SrV3NSe4 (Pmma); r²SCAN; formation energy -1.3 eV/atom
wurtzite zinc oxide (P6₃mc, hexagonal), without spin polarization; r²SCAN+rVV10; formation energy -1.7 eV/atom; vs lab value: ZnO (wurtzite, P63mc): formation enthalpy -1.81 eV/atom (300 K)
IrV2O6 (C2/m); r²SCAN; formation energy -2.1 eV/atom
In₃Te₄Br (Cc, monoclinic); r²SCAN+rVV10; formation energy -0.5 eV/atom
AgMo(PO4)F2 (Cmcm); r²SCAN+rVV10; formation energy -2.0 eV/atom
Fe2HfSi (Fm-3m); r²SCAN; formation energy -0.3 eV/atom
ScCrTaO7 (P1); r²SCAN+rVV10; formation energy -2.8 eV/atom
Nd₂Tb₄O₈(O₂) (C2/m, monoclinic); r²SCAN; formation energy -3.5 eV/atom